Calculated properties

DFT-LDA run on CaZrBi2 [R-3m] finished: density of electronic states g(E) within roughly 0.2 eV on either side of the Fermi level = 0.270 states/eV per atom, mean carrier speed at the Fermi energy = 5.867 10⁵ m/s
PW91 run on Pt3CoB4 [Pm] finished: density of electronic states g(E) within roughly 0.2 eV on either side of the Fermi level = 0.242 states/eV per atom
vdW-DF-C09 run on ScFeGe [P-62m], on the lattice of ScRuGe finished: density of electronic states g(E) within roughly 0.2 eV on either side of the Fermi level = 0.605 states/eV per atom
GGA-PBE run on antiperovskite ZnCo3C finished: density of electronic states g(E) within roughly 0.2 eV on either side of the Fermi level = 0.756 states/eV per atom, degree of spin polarisation around EF = -57.60 %, maximum spin magnetic moment on a single atom = 0.379 μ_B
GGA-PBEsol run on ZrWMo2N4 [No. 164] finished: density of electronic states g(E) within roughly 0.2 eV on either side of the Fermi level = 0.376 states/eV per atom
r²SCAN+rVV10 run on YRe2SiC [No. 63] finished: density of electronic states g(E) within roughly 0.2 eV on either side of the Fermi level = 0.423 states/eV per atom
GGA-PBE run on zinc-blende niobium(III) nitride finished: density of electronic states g(E) within roughly 0.2 eV on either side of the Fermi level = 0.655 states/eV per atom, mean carrier speed at the Fermi energy = 3.830 10⁵ m/s
LAK run on Zn2Al3 [No. 12], (100) biaxial strain, ε = +2% finished: density of electronic states g(E) within roughly 0.2 eV on either side of the Fermi level = 0.330 states/eV per atom
GGA-PBEsol run on MnCo2Ni [No. 25] finished: density of electronic states g(E) within roughly 0.2 eV on either side of the Fermi level = 1.530 states/eV per atom, mean carrier speed at the Fermi energy = 1.794 10⁵ m/s, degree of spin polarisation around EF = 16.92 %, maximum spin magnetic moment on a single atom = 2.254 μ_B
GGA-PBE run on HfSiTe [P4/nmm] finished: density of electronic states g(E) within roughly 0.2 eV on either side of the Fermi level = 0.173 states/eV per atom
revPBE run on La2In [No. 194] finished: density of electronic states g(E) within roughly 0.2 eV on either side of the Fermi level = 1.468 states/eV per atom
r²SCAN run on PdNiGe2 [Pmn21], -1% uniaxial strain along [001] finished: density of electronic states g(E) within roughly 0.2 eV on either side of the Fermi level = 0.294 states/eV per atom, energy difference ΔE with respect to the unstrained lattice = 0.587 meV/atom, longitudinal stress in uniaxial tension (+) or compression (−) = -1.165 GPa